Computed values

With r²SCAN+D4, we obtain for a two-dimensional (2D) nanosheet of ordered InSe<sub>0.5</sub>S<sub>0.5</sub> (R3m) (1L nanosheet) a hole eff. mass (directional harmonic avg.) of 3.881 mₑ.
Calculations on a sheet of CdGeI4 (Pm) (1 layer) with PBE+D3(BJ) yield an electron affinity of 3.91 eV.